Simulation summary

TiSi (Pnma), Au migration by the vacancy mechanism, on Ti's site, paired with a vacancy of Ti, axes b < c < a by r²SCAN → net atomic charge of Au from Bader analysis, lowest-energy state -0.89 e, μ(Au) in the lowest-energy state 0 Bohr magnetons, ΔV_rel (ground state) 2.8 Å3, closest Au-Si contact in the lowest-energy structure 2.38 angstrom, closest Au-Ti contact in the lowest-energy structure 3.06 angstrom
rhenium (Re) (P63/mmc, No. 194), vacancy-mediated Au diffusion, replacing rhenium, with a rhenium-site vacancy as its partner by r²SCAN → net atomic charge of Au from Bader analysis, lowest-energy state -0.77 e, μ(Au) in the lowest-energy state 0 Bohr magnetons, ΔV_rel (ground state) -3.4 Å3, closest Au-Re contact in the lowest-energy structure 2.74 angstrom
vanadium nitride (VN) (P-6m2, No. 187), migration of the Au interstitial by r²SCAN → net atomic charge of Au from Bader analysis, lowest-energy state 0.12 e, μ(Au) in the lowest-energy state 0 Bohr magnetons, ΔV_rel (ground state) 26.3 Å3, closest Au-N contact in the lowest-energy structure 2.00 angstrom, closest Au-V contact in the lowest-energy structure 2.22 angstrom